Q: What does r²SCAN+rVV10 give for the etch step (*Ge)3GeCl + H2O(g) → (*Ge)3Ge(OH) + HCl(g) (H2O replacing Cl) on Cl-covered Ge(111) with one adatom bound to each topmost Ge (simulation box with 1.25 nm² in-plane area) (remark: its k-points omit Γ, so the gap may be too wide)?
A: The slab HOMO energy vs. vacuum before the reaction step is -6.28 eV, the LUMO level of the slab before the etch step (E_vac = 0) is -4.91 eV and the highest occupied eigenvalue of the reacted slab, referenced to the vacuum level, with no gas-phase products present is -6.22 eV.